DFT results

r2SCAN predicts that SiSn [P6̄m2, #187] (-1% biaxial strain in the (0001) plane) (remark: without LO-TO splitting) has a highest Γ-point phonon frequency of 447 cm-1.